First-principles data

Formula & Space group & Functional & Remark & RPA stabilisation of the most favourable antiparallel state with respect to the ferromagnet [meV per magnetic atom] \\
\hline
manganese(II) pyroarsenate (Mn2As2O7) & C2/m, No. 12 & derived from the RPA on the spins' coupling (on r2SCAN+U's orbitals) & too small to rank the orders & 2.8 \\